amorphous InGaZnO$_{4}$ (a-InGaZnO$_{4}$), In atom (neighbours O at 2.13, 2.14, 2.19, 2.27, 2.30 and 2.34 Å; nearest metal Zn at 3.09 Å; 4.17 Å from the defect) at interstitial H (charge 0; as H on metal; nearest metals Zn at 1.6 Å, In at 2.0 Å, Zn at 2.5 Å, Zn at 2.7 Å and Ga at 3.0 Å) | r2SCAN (remark: a learned potential made the glass; the structure isn't a minimum in HSE06; this form is never the stable one in HSE06) | net s spin on the atom (in its PAW sphere) -0.001 electrons | net p spin on the atom (in its PAW sphere) -0.001 electrons | net d spin on the atom (in its PAW sphere) 0.000 electrons